DFT results

| compound | symmetry | case | method | remark | result |
|---|---|---|---|---|---|
| AuCuSn2 | P-3m1 | neutral Cu vacancy (next to 1 Au, 1 Cu and 6 Sn), 36-atom cell | r2SCAN | - | density of states within about 0.4 eV of the Fermi level 0.334 states/eV per atom |
| rhombohedral MgHf2C | #166 | - | PBEsol | - | elastic Debye temperature 272.1 K |
| trigonal In2GaAl3As6 | #157 | neutral H interstitial (H_{i}), relative to the pure elements, supercell of 36 atoms | r2SCAN+rVV10 | doubtful: it includes the strain energy of another functional's geometry | defect formation energy 1.97 eV |
| monoclinic Y6As5Bi | #12 | (010) face, thickness t = 6.2 Å | HSE06 | - | work function 3.77 eV |
| tetragonal VRh6Ga | #123 | neutral Rh vacancy defect (Va_{Rh}) (next to 2 Ga, 8 Rh and 2 V), 32-atom supercell | HSE06 | - | density of states within about 0.4 eV of the Fermi level 0.564 states/eV per atom |
| tetragonal V5Se4 | #87 | substitutional Au on the vanadium site (Au_{V}) (12-fold site), 1 out of 15 | r2SCAN+SOC | - | density of states within about 0.4 eV of the Fermi level 0.777 states/eV per atom |
| rhombohedral MgV2O4 | #160 | neutral Mg vacancy defect (Va_{Mg}) (4-fold site), 28-atom supercell | r2SCAN | - | density of states within about 0.4 eV of the Fermi level 0.359 states/eV per atom; spin polarisation near the Fermi level 99.88 %; net spin moment of the cell 14 μB; largest spin moment on one atom 1.857 μB |
| monoclinic SrAg5Al7 | #8 | neutral H interstitial (H_{i}), 26-atom supercell | PBEsol | - | density of states within about 0.4 eV of the Fermi level 0.246 states/eV per atom |